Crystal & Symmetry & Theory & Energy of mixing from MgHg4SSe4 and MgHg4STe4 in the R3m structure [meV/atom] \\
\hline
Mg$_{2}$Hg$_{8}$S$_{2}$Te$_{7}$Se & #6 & r²SCAN & -11.21 \\